In the lab, Mg0.5Zn0.5O (alloy) shows a band gap of 4.5 eV (film, metastable solid solution). r2SCAN gives ordered Mg0.5Zn0.5O (C2/c) a calculated VBM–CBM gap of 2.9 eV.
GW (G0W0@r2SCAN) gives K2MgCdAs2 (P-4m2) a calculated VBM–CBM gap of 1.4 eV.
rev-vdW-DF2 gives LuNbAl4 (F-43m) a volume per atom of 17 Å^3/atom.
rSCAN gives Ag3SeO4F (P-43m) a volume per atom of 15 Å^3/atom.
LDA gives Te2P2S (R-3m) a volume per atom of 22 Å^3/atom.
PBEsol gives K2CdSnBi2 (P3m1) a formation energy per atom of -0.2 eV/atom.
MACE-MPA-0+D3(BJ) (machine-learned potential) gives ThSe2Cl2 (C2/m) ((001) biaxial strain, ε = -1.5%) a strain energy per atom of 3.022 meV/atom and a mean in-plane stress (negative in compression) of -1.137 GPa.
r2SCAN gives Hg3BeSe2Te2 (R3m) a min. optical phonon freq. at Γ (imag. as negative) of 14.12 1/cm.
BEEF-vdW predicts that CaZnGa3 (I-4m2) has a min. optical phonon freq. at Γ (imag. as negative) of 42.80 1/cm.
r2SCAN gives Ti3C2 (P-3m1) a ρ0 × λ (∥ c) of 28.56 10⁻¹⁶ Ω m².
GAM predicts that MgHg2ZnSe4 (R3m) (+2.4% uniaxial deformation along [0001]) has a volume per atom of 30 Å^3/atom.
GW (G0W0@r2SCAN) predicts that Li2Tl2STe3 (C2) has a calculated VBM–CBM gap of 1.5 eV.
r2SCAN predicts that Hf5Sc3In (Fmm2) has a crystallographic density Dx of 9.317 g/cm^3, an average nearest-neighbour interatomic distance of 3.122 Å, a lattice parameter a of 4.392 Å, a cell length b of 13.61 Å, a c-axis length of 13.63 Å and a mean bond length at the Sc site for 12-fold coordination of 3.182 Å.
LDA+U predicts that Nd3SiN (Pm-3m) has a volume per atom of 22 Å^3/atom.
PBEsol gives CdZn2S3 (I-4m2) ((001) biaxial strain, ε = +1.5%) (remark: without LO-TO splitting) a maximum zone-center phonon frequency (no LO-TO splitting) of 310 1/cm.
PBEsol gives Al3NPAs (Imm2) an electron effective mass m* of 0.16 m₀.
Tersoff (force field) predicts that 15R-carborundum (+1.6% biaxial strain parallel to (11-20), zero out-of-plane strain) has a min. optical phonon freq. at Γ (imag. as negative) of 191.7 1/cm.
r2SCAN predicts that Sr2CuSn3 (Cm) has a volume per atom of 28 Å^3/atom.
HSE06 gives CuAl4 (R-3m) (remark: without LO-TO splitting) a maximum zone-center phonon frequency (no LO-TO splitting) of 314 1/cm.
r2SCAN predicts that Cs2CuInCl6 (Fm-3m) has a volume per atom of 27 Å^3/atom.
r2SCAN+rVV10 gives In2Ga2P3Bi (Cmm2) a volume per atom of 25 Å^3/atom.
LDA gives Ag2HfWO6 (R-3) an electron effective mass m* of 0.46 m₀.
PBEsol gives LaSeF (lanthanum fluoroselenide) (P63/mmc) a volume per atom of 20 Å^3/atom.
rVV10 gives Zr3TiP2Se4 (Pm) a volume per atom of 22 Å^3/atom.